DFT results

Q: What does HSE06 hybrid DFT give for oxygen vacancy with incorporated chlorine near the interface between amorphous SiO₂ and the amorphous InGaZnO₄ beneath it (in the amorphous InGaZnO₄, 1.2 Å away from interface 2) (remark: one site in one model; this method missed its lab check)?
A: The Fermi-contact term A_iso for In-115, atom of highest spin density, q = 0 is 9249.7 MHz.

Task: estimate the r2SCAN-D4//ωB97X-D3(BJ) result for the gas-phase dissociative electron attachment e⁻ + RuCpCl(CO)2 → RuCp(CO)2 + Cl⁻ (remark: not checked against measurements).
Answer: minimum energy thermochemically required for the reaction at 0 K -0.26 eV

Task: estimate the r2SCAN+rVV10 result for an unsupported 8-cation-layer (011) slab cleaved from ferroelectric o-HfO₂ (Pca21) (polar axis: c, surface substitution: O by NH, 3 per face, cell area: 37 Å²) (remark: not checked against measurements; includes the effect of the field from its faces' net charge).
Answer: surface excess stress per side of the slab, parallel to the 5.22 Å cell axis (negative if compressive) 0.73 N/m, excess stress per surface transverse to the 5.22 Å cell edge (positive values tensile) 6.52 N/m and abs. excess shear stress (per face, along the 5.22 Å cell axis) 0.48 N/m

Task: estimate the RPBE//rev-vdW-DF2 result for the reaction 1/2 Co2(CO)8(g) + 2/3 Si3H8(g) → CoSi2(s) + 4 CO(g) + 8/3 H2(g) (remark: this method missed its lab check, putting depositions too far uphill).
Answer: electronic energy of reaction 1.27 eV, thermodynamic driving force as ΔG of reaction at 200 °C, each gas at 1 bar -2.33 eV, thermodynamic driving force as ΔG of reaction at 300 °C, each gas at 1 bar -3.01 eV and thermodynamic driving force as ΔG of reaction at 400 °C, each gas at 1 bar -3.69 eV

Task: estimate the HSE06 ΔSCF on r2SCAN+rVV10 geometries result for an O atom (in C2H3O2; bonded to C, and to 2 La of the surface; one of 2 alike) of reacted acetic acid (split into C2H3O2 (on La) and H (on O)) on bare hexagonal La2O3(0001) (coverage 0.83 per nm²) (remark: not checked against measurements; other products may be lower; a little less sure, as it converged slowly).
Answer: O 1s BE shift (reference: O attached to C in AcOH vapor) -1.88 eV

Task: estimate the PBEsol (partly with r2SCAN force constants) + T-matrix result for Pd on Ge's site in zinc-blende GeSi in F-43m (ordered model, neutral) (remark: not checked against measurements; rough, as its electronic state depends on the k-points; the real, disordered material conducts heat much less well; the force constants are rough).
Answer: resonance frequency for phonon scattering 1.1 THz

Q: What does r2SCAN+rVV10//rev-vdW-DF2 give for atomic H adsorbed on Mo(110) precovered with 12.5 CO per nm² (1.12 nm² cell) (remark: the same calculation in rev-vdW-DF2 missed its lab check on clean surfaces)?
A: The formation energy relative to H₂(g) is -0.24 eV and the change in adsorption energy relative to the clean surface (positive = weaker binding) is 0.57 eV.

Task: estimate the HSE06 ΔSCF on r2SCAN+rVV10 geometries result for a C atom (bonded to H, 2 C and Co; one of 4 alike) of intact adsorbed CoCp(CO)2 on bare Si(100) in the p(2×2) buckled-dimer reconstruction (surface coverage 0.85 nm⁻²) (remark: its lab check passed, but had no case like this; partly dissociated, with a bond stretched by over 18%; less sure, as electrons probably drifted into a level that the hole pulls down).
Answer: EB(C 1s) (adsorbate-free surface E_vac = 0, calibrated to one experimental line) 289.54 eV

Q: What does r2SCAN meta-GGA give for the Σ3 (112)[1-10] symmetric tilt grain boundary in rock-salt TiC (remark: not checked against measurements)?
A: The work of separation relative to the crystal's relaxed free surfaces is 6.77 J/m2 and the work of separation of the perfect crystal along the grain boundary planes is 8.77 J/m2.

Q: What does DD-PBE0 on HSE06 geometries give for a N vacancy (V_N) in beta-Si₃N₄ (charge -2, spin 1/2, on the N site with 3 Si at a mean 1.74 Å, about Cs symmetry, nucleus: N with 3 Si at 1.70 to 1.83 Å, 1.83 Å from the atom with the most spin)?
A: The a_iso(¹⁴N) is 43.7 MHz, the nitrogen-14 anisotropic hyperfine parameter (A∥ − a)/2 is 2.31 MHz, the quadrupolar coupling constant CQ for nitrogen-14 is -2.42 MHz and the atomic spin population (Voronoi partitioning) is 0.063 electrons.

Task: estimate the r2SCAN+rVV10 result for HBr/AlN(101̄0) (4.3 molecules nm⁻² adsorbed on the clean surface) (0.93 nm^2 surface supercell) (remark: from a provisional projection).
Answer: initial-state average ICOHP of the back bonds to N left unbroken, for surface Al that gains 1 added Br neighbors -6.41 eV and ⟨ICOHP⟩ of intact Al–N backbonds, after modification, surface Al with 1 added Br -5.39 eV

Q: What does r2SCAN meta-GGA give for a Ga atom (bonded to 4 O; 3.23 Å from the defect) at an O vacancy holding one H (charge +1; as H on metal; the missing O was bonded to 2 In and 1 Ga; nearest metals Ga at 1.9 Å, In at 2.1 Å, In at 2.5 Å, Ga at 3.3 Å and In at 3.7 Å) in InGaZnO₄ in a low-density amorphous state at 4.75 g/cm³ (remark: such values missed their lab check; a learned potential made the glass)?
A: The ⁷¹Ga NMR quadrupolar coupling parameter C_Q is -15.9 MHz and the electric-field-gradient (EFG) asymmetry η is 0.41.

Task: estimate the r2SCAN+rVV10 result for the reaction Si2H6(g) → SiH3* + SiH3* (dissociative adsorption; the two halves go to facing atoms of two dimer rows) at whichever two nearby dimer atoms give the lowest path (bare Ge and bare Ge) on adsorbate-free Ge(001)-(2×1) strained biaxially by +1.5% in the surface plane (periodic surface cell, 2.64 nm²) (remark: this method missed its lab check on barriers; a lower path may exist; other bonds change too; the product isn't quite the equation's).
Answer: energy barrier of the reverse step 0.29 eV

Q: What does r2SCAN with half a core hole give for an O atom (neighbours Ga at 1.88 Å (which has 4 O), Ga at 2.02 Å (5 O), In at 2.15 Å (6 O), In at 2.40 Å (6 O); 2.6 Å from the defect) at an O vacancy (charge +2; the missing O was bonded to 2 Ga and 1 Zn; nearest metals Zn at 2.0 Å, Ga at 2.2 Å, Ga at 2.3 Å, Ga at 2.5 Å and Ga at 3.3 Å) in amorphous In-Ga-Zn-O (In:Ga:Zn = 2:1:1) (1 eV smearing, energy calibration from the experimental ZnO peak position) (remark: such values missed their lab check; a learned potential made the glass)?
A: The O K-edge XANES onset energy at σ = 0.25 Mb is 531.83 eV, the O K-edge XAS centroid (528–548 eV) is 539.12 eV, the O K-edge XAS peak position (1st of 3 peaks) is 534.1 eV, the energy of the 2nd of 3 peaks in the O K-edge XANES is 541.2 eV and the energy position of peak 3 of 3 in the O K-edge absorption spectrum is 546.2 eV.

Task: estimate the harmonic transition-state theory on r2SCAN+rVV10//rev-vdW-DF2 result for the reaction cyclo[C(CH3)CH2CH2CHCH]* → MeCpH* + H* on Rh(111) (MeCpH: 1-methylcyclopentadiene) (remark: the same calculation in rev-vdW-DF2 missed its lab check on barriers; the saddle is mainly another motion than the bond's breaking; the slab's lower magnetic state isn't used).
Answer: log10 k_fwd (s⁻¹) at 200 °C 8.5, log10 k_fwd (s⁻¹) at 300 °C 9.2, log10 k_fwd (s⁻¹) at 400 °C 9.7 and common logarithm of the rate constant of the back reaction in s⁻¹ per site, at 300 °C and unit coverages 4.3

Task: estimate the PBE0-D3(BJ)//ωB97X-D3(BJ) result for the gas-phase ion-pair formation e⁻ + Cu(CO)2 → Cu(CO)⁻ (as loosely held pieces) + CO⁺ + e⁻ (remark: not checked against measurements; a ground state's spin is unsure).
Answer: minimum energy thermochemically required for the reaction at 0 K 14.61 eV

Q: What does r2SCAN+rVV10//rev-vdW-DF2 give for Co(tmeda)Cl adsorbed on Co/Si-terminated CoSi(100) precovered with 16.6 Si per nm² (1.56 nm² cell, tmeda: tetramethylethylenediamine) (remark: the same calculation in rev-vdW-DF2 missed its lab check on clean surfaces; an adsorbed state may be short-lived; the slab's lower magnetic state isn't used; it binds differently on the clean surface)?
A: The change in adsorption energy relative to the clean surface (positive = weaker binding) is 0.12 eV.

Task: estimate the HSE06 on r2SCAN+rVV10 geometries result for rs-AlN with 8.33 cation% La (cell and ions relaxed to zero stress, single Al₄₄La₄N₄₈ SQS cell) (remark: the same calculation in r2SCAN+rVV10 missed its lab check).
Answer: energy relative to the wurtzite-type (B4) structure 439.9 meV per formula unit

Task: estimate the HSE06 + Boltzmann transport with a constant mean free path result for SnZrNi₂ in Fm3̄m, no. 225 (r2SCAN-relaxed structure) (remark: not checked against measurements).
Answer: transverse orbital magnetoresistance Δρ/ρ at Bλ = 100 T nm (averaged over three axes) 0.70 %, transverse orbital magnetoresistance Δρ/ρ at Bλ = 1000 T nm (averaged over three axes) 44 %, longitudinal orbital MR ratio [ρ(B) − ρ(0)]/ρ(0) at Bℓ = 100 T nm, three-axis mean 0.14 % and longitudinal orbital MR ratio [ρ(B) − ρ(0)]/ρ(0) at Bℓ = 1000 T nm, three-axis mean 2.1 %

Q: What does rev-vdW-DF2 give for CHNH* → CNH* + H* on the Al-terminated RuAl(100) surface?
A: The C-H separation at the saddle point for the dissociating bond is 1.90 angstrom, the absolute value of the transition-state imaginary frequency, frozen slab is 570 cm-1, the q_ads(TS), net Bader charge is -2.38 e and the ZPE(TS) − ZPE(reactant state) is -0.16 eV.

Task: estimate the PBE0-D3(BJ)//ωB97X-D3(BJ) result for the gas-phase dissociation AlPhCl → AlCl + Ph (remark: not checked against measurements).
Answer: dissociation energy at 0 K 1.97 eV

Q: What does r2SCAN+rVV10 give for atomic F adsorbed on α-cristobalite SiO2(101) with 4.9 OCH3 per nm² (coverage of 0.61 nm⁻²) (remark: distant slab atoms move, so it may depend on the cell's size; at best metastable, as a reacted form is lower in r2SCAN+rVV10)?
A: The shortest interfacial F-Si bond, adsorbate F to substrate Si is 1.66 angstrom.

Task: estimate the ωB97M-V//ωB97X-D3(BJ) result for the reaction NiCl₂(g) + Si₂H₆(g) → Ni(SiH₃)Cl(g) + SiH₃Cl(g) (remark: not checked against measurements).
Answer: enthalpy change from reactants to products at 298 K 30.3 kJ/mol, Gibbs free energy of the products relative to the reactants at 100 °C and 1 bar 19.7 kJ/mol, Gibbs free energy of the products relative to the reactants at 200 °C and 1 bar 17.1 kJ/mol, Gibbs free energy of the products relative to the reactants at 300 °C and 1 bar 14.6 kJ/mol and Gibbs free energy of the products relative to the reactants at 400 °C and 1 bar 12.2 kJ/mol

Task: estimate the ωB97X-D3(BJ) result for gaseous HfEt(NMe2)2⁺ (singlet, rearranged, cation of: bis(dimethylamido)(ethyl)hafnium).
Answer: net atomic charge of hafnium in the Hirshfeld scheme 0.92 e

Task: estimate the HSE06 hybrid DFT result for Ti on Al's site in Al7BN8 in Cm (an ordered alloy, on the 4b site with 4 N neighbours at a mean 1.90 Å).
Answer: minimum Ti–N interatomic distance in charge state -2 2.00 angstrom and Ti off-site displacement, q = -2 0.30 angstrom

Task: estimate the r2SCAN+rVV10//rev-vdW-DF2 result for Ir(acac)(CO) adsorbed on Al/Ir-terminated IrAl(110) (acac: acetylacetonate) (remark: the same calculation in rev-vdW-DF2 missed its lab check).
Answer: E_f (vs. Ir(s), CH₄(g), H₂O(g), H₂(g)) 6.49 eV

Q: What does r2SCAN-D4//ωB97X-D3(BJ) give for the dissociative attachment process e + SiHClBr₂ → Br + SiHClBr⁻ in the gas phase (remark: not checked against measurements)?
A: The minimum energy thermochemically required for the reaction at 0 K is 1.59 eV.

Q: What does scalar-relativistic ωB97M-V give for an isolated pair of neutral Co and Pd atoms (lowest electronic state found, relative to the separate atoms) (remark: not checked against measurements)?
A: The interatomic potential energy U(r) at r = 0.7 Å is 561.1 eV, the interatomic potential energy U(r) at r = 0.8 Å is 323.4 eV, the interatomic potential energy U(r) at r = 0.9 Å is 194.9 eV, the interatomic potential energy U(r) at r = 1 Å is 120.5 eV, the interatomic potential energy U(r) at r = 1.1 Å is 75.37 eV and the interatomic potential energy U(r) at r = 1.2 Å is 47.11 eV.

Q: What does PBEsol ΔSCF on r2SCAN geometries give for an O atom (bonded to 5 Ti at 2.06 to 2.27 Å; 0.1 Å from the defect's centre; in the electrode's outer plane) at an N vacancy (in the electrode's outer plane) in a stack of amorphous Al2O3 between TiN(001) electrodes with 5.2 more O per nm² (remark: atoms' shifts narrowly missed their lab check; one small model of the interface; the stack has a lower, rebuilt form; includes a wider rearrangement of the stack; atoms move off their sites; the shift's zero is unsure by a few tenths of an eV)?
A: The O 1s XPS peak shift toward higher binding energy relative to the mean line of defect-free a-Al₂O₃ at 3–5.5 Å from the metal is -0.14 eV, the O 1s core-level shift in the initial-state approximation, referenced to the average over sites 3–5.5 Å from the metal in defect-free a-Al₂O₃ is 1.64 eV and the total minus initial-state O 1s binding-energy shift, both referenced to the average 3–5.5 Å from the metal in amorphous Al₂O₃ without the defect is -1.78 eV.

Q: What does HSE06 hybrid DFT give for Si on Zn's site in ZnTe in F-43m?
A: The minimum Si–Te interatomic distance in charge state +2 is 2.56 angstrom, the Si off-site displacement, q = +2 is 0.00 angstrom, the minimum Si–Te interatomic distance in charge state +1 is 2.62 angstrom, the Si off-site displacement, q = +1 is 0.08 angstrom, the minimum Si–Te interatomic distance in charge state 0 is 2.64 angstrom and the Si off-site displacement, q = 0 is 1.82 angstrom.

Q: What does r2SCAN-D4/SMD//B3LYP-D4 give for the aqueous reaction CH3C(O)OOH + GeH2(SiH3)2 → CH3COOH + GeH2(SiH3)(OSiH3) (undissociated molecules at 1 mol/L in pure water, no explicit solvent) (remark: checked against only a few measurements)?
A: The free-energy change ΔG from reactants to products at 25 °C is -401.6 kJ/mol.

Q: What does r2SCAN+rVV10 on r2SCAN geometries give for interstitial In in a-Si:H with 10 at.% H (average of the lowest-energy sites of the cells) (remark: not checked against measurements; a learned potential made the glass; charge or spin leaves the guest in some cells; inside a band)?
A: The trap level Et − Ev (+1/+3) is -0.30 eV.